We ran HSE06@PBE on an ultrathin sheet of monoclinic In4 S2 Se1 Te1 [Pm] (1 layer) and found that its calculated bandgap energy is 1.88 eV.
When a N dopant on a C site (site 3 of 5) in trigonal C5 Si4 Ta1 [P3m1] (1 in 20) is calculated with r²SCAN, the unit-cell parameter a is 3.122 Å, the unit-cell parameter c is 13.12 Å, the ⟨d⟩ from the doped site to its 4 NNs is 1.976 Å and the change in average atomic volume is -0.590 %.
We ran GFN1-xTB (tight binding) on monoclinic Al1 As1 Ga2 In1 P3 [Pm] and found that its atomic volume is 23.0 Å³ per atom.
We ran PBE+D3(BJ) on the (0001) surface plane of quartz-type germanium dioxide (9.6 Å film) (remark: doubtful: it includes the strain energy of another functional's geometry) and found that its surface energy γ is 0.66 J/m^2.
When a neutral P vacancy in Al2PSb [P-4m2] (32-atom cell) is calculated with revPBE+D3(BJ) (remark: doubtful), the total spin magnetic moment of the cell is 0.235 μB and the largest atomic spin magnetic moment is 0.023 μB.
We ran GGA-PBEsol on the (010) surface plane of orthorhombic Si2 Ti1 Zr1 [Pmc21] (5.2 Å film) and found that its E_vac − EF is 3.70 eV.
When the (001) surface of FeSiO3 [C2/c] (7.5 Å film) is calculated with LDA, the calculated bandgap energy is 0.00 eV.
When CaMgF4 [P4/mmm] is calculated with GGA-PBEsol (remark: doubtful: it includes the strain energy of another functional's geometry), the energy of mixing ΔE_mix (reference states: CaF2 and MgF2, both in space group Fm-3m) is 40.13 meV per atom.
When an ultrathin sheet of monoclinic Mo1 Re1 S4 [Cm] (2 layers) is calculated with rev-vdW-DF2, the mean density of states in a window of roughly ±0.2 eV centred on EF is 0.464 states/eV per atom.
We ran GGA-PBE on the (010) surface plane of orthorhombic NiGe (nickel germanide) [Pmmn] (6.7 Å film) and found that its E_vac − EF is 4.54 eV.
When Zn6Te2S3Se [Pmm2] is calculated with GGA-PBEsol, the reciprocal of the direction-averaged inverse hole effective mass is 0.250 m0 and the energy of mixing ΔE_mix (reference states: Zn6S5Se and Zn6Te5Se, both in space group P-4m2) is 39.88 meV per atom.
When the (010) surface plane of cryolite-type Na3ScCl6 (14.4 Å film) is calculated with RPBE, the calculated bandgap energy is 3.27 eV.